DFT results

formula & space group & system & method & surface energy σ [J/m²] \\
\hline
KBaAg$_2$Te$_4$ & I4mm, tetragonal & (116) surface & r2SCAN+rVV10 & 0.5 \\